First-principles data

## CoSi2 (cobalt silicide) (C2/m)
r2SCAN results
min. NN distance for Co: 2.271 Å